According to TM, orthorhombic YPd<sub>3</sub>Au<sub>4</sub> in Immm, orthorhombic (remark: doubtful: it includes the strain energy of another functional's geometry) has an E<sub>form</sub> of -0.4 eV atom⁻¹.

At the PET-OMAD-S (machine-learned potential) level, triclinic TiNbMoAl<sub>2</sub> in P-1, triclinic shows an E<sub>form</sub> of -0.2 eV atom⁻¹.

At the MS-PBEl level, monoclinic V<sub>4</sub>Cr<sub>3</sub> in Cm, monoclinic (remark: doubtful: it includes the strain energy of another functional's geometry) shows an E<sub>form</sub> of 0.0 eV atom⁻¹.

According to PBEsol, Na3GaI4 in I4/mmm has an E<sub>form</sub> of -1.2 eV atom⁻¹.

At the mBEEF level, orthorhombic SrHN in Cmcm, orthorhombic shows an E<sub>form</sub> of -0.8 eV atom⁻¹.

According to r2SCAN, monoclinic Rh<sub>6</sub>CrReAs<sub>8</sub> in Cm, monoclinic (remark: doubtful: it includes the strain energy of another functional's geometry) has an E<sub>form</sub> of -0.4 eV atom⁻¹.

According to PBEsol, tetragonal BaRuRhP<sub>2</sub> in I-4m2, tetragonal has an E<sub>form</sub> of -1.0 eV atom⁻¹.

According to HSE06, tetragonal Sr<sub>4</sub>Li<sub>3</sub>AgTe<sub>4</sub>F<sub>4</sub> in I-42m, tetragonal has an E<sub>form</sub> of -2.4 eV atom⁻¹.